Simulation summary

monoclinic Sn₂Ag₂Ca (C2/m) | DFT (r2SCAN) | absorption cross section per particle volume (C_abs/V) for a small sphere immersed in water, 400 to 700 nm 16 μm²/μm³ | absorption cross section per particle volume (C_abs/V) for a small sphere immersed in water, 700 to 1350 nm 11 μm²/μm³
tetragonal Ag₄Y₃ (I4/mmm) | DFT (r2SCAN) | first-neighbor distance r(Ag–Ag) 3.03 Å | shortest Y–Ag bond length 3.05 Å
orthorhombic MgCeSr₂S₅ (Cmc2₁) | DFT (r2SCAN) | hole mass parallel to the c-axis 1.4 m0 | mh* (∥ b) 1.7 m0 | hole effective mass along [100] 2.3 m0
tetragonal AgMoHf₂ (P4/mmm) | DFT (r2SCAN) | absorption cross section per particle volume (C_abs/V) for a small sphere immersed in water, 400 to 700 nm 13 μm²/μm³ | absorption cross section per particle volume (C_abs/V) for a small sphere immersed in water, 700 to 1350 nm 6.6 μm²/μm³
hexagonal ZnCaOSe (P6₃mc) | r2SCAN shifted to the HSE06 gap | zero-frequency electronic refractive index 2.19 | ion-clamped dielectric constant 4.81 | 589 nm refractive index 2.28 | birefringence Δn at long wavelengths 0.120 | birefringence at 589 nm 0.148 | Abbe number 18
SrO (P63/mmc) | r2SCAN shifted to the HSE06 gap | n⊥c (λ = 589 nm) 1.90 | nc(589 nm) 1.91 [expt.: SrO (Fm-3m): refractive index = 1.87 (at 589.3 nm, 293 K); SrO (rock-salt, Fm-3m): refractive index = 1.88 (at 535 nm)]
antiperovskite AlSc₃N | DFT (r2SCAN) | ΔEf -1.2 eV atom⁻¹
hexagonal Al₆ZrSc₂ (P6/mmm) | DFT (r2SCAN) | L* value 75 | colour parameter a* 1 | CIELAB yellow-blue coordinate b* -1 | colour coordinate C* (CIELAB) 1
HgIn4I2Br2 (C2/m) | r2SCAN+rVV10 shifted to the HSE06 gap | zero-frequency electronic refractive index 3.29 | ion-clamped dielectric constant 10.8 | 589 nm refractive index 3.29 | birefringence Δn at long wavelengths 0.758 | birefringence at 589 nm 0.658 | lowest photon energy with direct absorption coefficient α_dir ≥ 1 μm⁻¹ 1.01 eV
cubic PbNaCs₂F₆ (Fm3̄m) | hybrid DFT (HSE06) | calculated Eg (direct) 1.54 eV | calculated fundamental gap including spin–orbit effects 1.27 eV
monoclinic PaTl₂Br₄Cl₂ (C2/m) | r2SCAN+rVV10 | Vzz(Tl) -4.31 ×10²¹ V/m² | Tl-site field-gradient asymmetry parameter 0.03 | Vzz(Br) -3.73 ×10²¹ V/m² | Br-site field-gradient asymmetry parameter 0.51 | modulus of the bromine nuclear quadrupole coupling e²Qq/h 27.8 MHz | highest nuclear quadrupole resonance frequency of bromine 14.5 MHz
orthorhombic chromium diarsenide (Pnnm) | hybrid DFT (HSE06) | calculated bandgap energy 0.0 eV